Formula & System & Theory & Remark & Thermochemical threshold at 0 K [eV] \\
\hline
electron-impact fragmentation of IrCl(PF3) gas into the positive ion IrCl⁺ and the negative ion PF3⁻ & - & CCSD(T)//ωB97X-D3(BJ) & not checked against measurements & 11.91 \\
electron-impact fragmentation of CuCl(OH) gas into the positive ion CuCl⁺ and the negative ion OH⁻ & - & r2SCAN-D4//ωB97X-D3(BJ) & not checked against measurements & 11.25 \\
dissociative ionization of gaseous IrO2Cl2 into IrOCl2 + O⁺ + 2 e⁻ by electron impact & - & r2SCAN-D4//ωB97X-D3(BJ) & not checked against measurements & 17.33 \\
the gas-phase dissociative ionization e⁻ + SnHBr3 → SnBr3⁺ + H + 2 e⁻ & - & CCSD(T)//ωB97X-D3(BJ) & not checked against measurements & 11.08 \\
electron-attachment-induced cleavage of vapor-phase ScH2(OH) into neutral ScH(OH) and the atomic hydrogen anion & - & PBE0-D3(BJ)//ωB97X-D3(BJ) & not checked against measurements & 2.33 \\
gas-phase dissociative electron attachment e⁻ + InMe(NMe2)2 → In(NMe2)2 + CH3⁻ & - & PBE0-D3(BJ)//ωB97X-D3(BJ) & not checked against measurements & 2.60 \\
the gas-phase ion-pair formation e⁻ + WO2H(OiPr) → WO2H⁻ + OiPr⁺ (rearranged) + e⁻ & - & B2GP-PLYP-D3(BJ)//ωB97X-D3(BJ) & not checked against measurements; a ground state's spin is unsure & 8.94 \\
the gas-phase ion-pair formation e⁻ + HfCl(NH2) → Hf(NH2)⁺ + Cl⁻ + e⁻ & - & ωB97M-V//ωB97X-D3(BJ) & not checked against measurements; the spin-orbit correction may lower a closed shell slightly too much; spin-contaminated & 7.88 \\
gas-phase dissociative electron attachment e⁻ + HfCp(NH2)2 → HfCp(NH2) + NH2⁻ & - & ωB97M-V//ωB97X-D3(BJ) & not checked against measurements; spin-contaminated & 3.67 \\
dissociative electron ionisation of an isolated PHCl molecule into PCl⁺, atomic hydrogen and 2 outgoing electrons & - & r2SCAN-D4//ωB97X-D3(BJ) & not checked against measurements & 12.30 \\
electron-attachment-induced cleavage of vapor-phase SnCl3Br into neutral SnCl2Br and the atomic chlorine anion & - & B2GP-PLYP-D3(BJ)//ωB97X-D3(BJ) & not checked against measurements & -0.05 \\
dissociative ionization of gaseous HfH2Cl into HfH2 + Cl⁺ + 2 e⁻ by electron impact & - & CCSD(T)//ωB97X-D3(BJ) & not checked against measurements & 18.28 \\
gas-phase dissociative ionization e⁻ + HfF4(thf) → HfF4 + THF⁺ + 2 e⁻ & thf: tetrahydrofuran & ωB97M-V//ωB97X-D3(BJ) & not checked against measurements & 10.29 \\
the gas-phase dissociative ionization e⁻ + BeBr → Be + Br⁺ + 2 e⁻ & - & B2GP-PLYP-D3(BJ)//ωB97X-D3(BJ) & not checked against measurements & 14.92 \\
gas-phase dissociative ionization e⁻ + MoO(NMe2) → MoO + NMe2⁺ + 2 e⁻ & - & r2SCAN-D4//ωB97X-D3(BJ) & not checked against measurements; a ground state's spin is unsure; the ion is taken intact, though it has a lower isomer & 12.11 \\
gas-phase dissociative attachment (e + Ga(OAc)3 → OAc⁻ + Ga(OAc)2) & - & B2GP-PLYP-D3(BJ)//ωB97X-D3(BJ) & not checked against measurements & 1.48 \\